We ran rev-vdW-DF2//r²SCAN+rVV10 on the reaction ZrH* + F* + SiH4(g) → ZrH2* + SiH3F(g) at a top Zr atom (originally bonded to 6 F) on β-ZrF4(-111) (1.80 nm² cell) (remark: not checked against measurements) and found that its reaction energy of ligand uptake is 0.87 eV.